Calculated properties

Ruddlesden–Popper NaSmTiO4 (P4/nmm, no. 129)
functional: r2SCAN meta-GGA
electron density of states mass: 2.4 m_e
effective density of conduction states at 300 K: 9.1e+19 per cm³
distance to the next conduction band: 0.00 eV
hole mass: 5.0 m_e
hole density of states mass: 11 m_e
effective density of valence states at 300 K: 8.9e+20 per cm³

trigonal As2 Ca1 Mn2 (P-3m1, no. 164)
functional: HSE06 hybrid DFT
computed band gap: 1.00 eV

monoclinic Cs5 Pb2 S4 (C2/m, no. 12)
functional: r2SCAN+rVV10
states at the Fermi level: 0.065 per eV per atom

LaNi4Ga6 (P-6m2)
functional: r2SCAN meta-GGA
absorption of a small sphere in water (400 to 700 nm): 17 μm²/μm³
absorption of a small sphere in water (700 to 1350 nm): 4.3 μm²/μm³

monoclinic Cm2BrCl5 (Pm, no. 6)
functional: r2SCAN+rVV10
energy above hull: 4 meV/atom
cohesive energy: 4.57 eV/atom
density: 6.17 g/cm³
net moment: 0.00 μB per formula unit
formation energy with spin-orbit coupling: -2.504 eV/atom

La6Ru2Au (C2/m)
functional: r2SCAN meta-GGA
field gradient Vzz (Ru): 16.3 ×10²¹ V/m²
field gradient's asymmetry (Ru): 0.37
quadrupole coupling size (Ru): 181 MHz
highest NQR line (Ru): 52.9 MHz

tetragonal Ba1 F5 Pu1 (P4/mmm, no. 123)
functional: r2SCAN+U
nearest neighbours (Pu–F): 2.39 Å
nearest neighbours (Ba–F): 2.83 Å
nearest neighbours (F–F): 2.83 Å

β-Rh2O3
functional: r2SCAN meta-GGA
volume: 10.4 Å³/atom

rhombohedral Co9 Nb2 Zr1 (R-3m, no. 166)
functional: r2SCAN meta-GGA
mean Bader charge (Zr): 1.64 e
mean Bader charge (Nb): 0.95 e
mean Bader charge (Co): -0.39 e

hexagonal Ba1 Ga4 Mg6 (P-6m2, no. 187)
functional: r2SCAN meta-GGA
remark: metallic, and in good metals electrons carry most of the heat
bulk over shear modulus: 1.38
longitudinal sound speed: 4.87 km/s
transverse sound speed: 2.96 km/s
mean sound speed: 3.27 km/s
Debye temperature: 346 K
minimum lattice thermal conductivity: 0.76 W/(m K)

hexagonal Ba10 Ge7 O3 (P-6m2, no. 187)
functional: r2SCAN meta-GGA
mean Bader charge (Ba): 1.24 e
mean Bader charge (Ge): -1.11 e
mean Bader charge (O): -1.49 e

monoclinic Fe4 Pd2 Pt3 (C2/m, no. 12)
functional: r2SCAN meta-GGA
energy of formation: -0.25 eV/atom

Ta2RuSi2 (P4/mbm)
functional: r2SCAN meta-GGA
states at the Fermi level: 0.15 per eV per atom

tetragonal Ga2 In2 Sr1 (I4/mmm, no. 139)
functional: r2SCAN meta-GGA
interband ε2 (0.5 eV): 49
interband ε2 (0.75 eV): 22
interband ε2 (1 eV): 21
interband ε2 (1.25 eV): 25
interband ε2 (1.5 eV): 30
interband ε2 (2 eV): 30

wurtzite-stannite Cu2CdSiSe4
functional: r2SCAN meta-GGA
gap slope with pressure: 60.4 meV/GPa
computed gap slope with log volume: -3.99 eV
computed least direct gap slope with log volume: -3.99 eV
hydrostatic bulk modulus: 66.2 GPa

tetragonal Co7 Fe1 (P4/mmm, no. 123)
functional: r2SCAN meta-GGA
volume: 11.1 Å³/atom

FePdPtCu (I-4m2)
functional: r2SCAN meta-GGA
log moment slope with log volume: 0.17
hydrostatic bulk modulus: 201 GPa

monoclinic Co1 Mg1 Mn1 O4 (P2/m, no. 10)
functional: HSE06 hybrid DFT
computed least direct gap: 3.02 eV

cubic As1 Bi3 Ga4 (P-43m, no. 215)
functional: r2SCAN+rVV10
colour CIELAB (L*): 70
colour CIELAB (a*): 0.00
colour CIELAB (b*): -1
colour CIELAB (C*): 1

tetragonal Ga1 Ir1 Rh1 Zr1 (I-4m2, no. 119)
functional: r2SCAN meta-GGA
resistivity times mean free path along worst axis: 86.2 ×10⁻¹⁶ Ω m²

monoclinic Co1 Ni1 Pd4 (C2/m, no. 12)
functional: r2SCAN meta-GGA
states at the Fermi level: 0.62 per eV per atom

orthorhombic Ba3 P4 Pd4 (Pmmm, no. 47)
functional: r2SCAN meta-GGA
colour CIELAB (L*): 64
colour CIELAB (a*): 0.00
colour CIELAB (b*): -2
colour CIELAB (C*): 2

tetragonal Ag9 Ga1 Zn2 (P4/mmm, no. 123)
functional: r2SCAN meta-GGA
resistivity times mean free path along worst axis: 10.9 ×10⁻¹⁶ Ω m²

orthorhombic Au1 Pd2 Sc1 (Pmmn, no. 59)
functional: r2SCAN meta-GGA
absorption of a small sphere in water (400 to 700 nm): 14 μm²/μm³
absorption of a small sphere in water (700 to 1350 nm): 7.0 μm²/μm³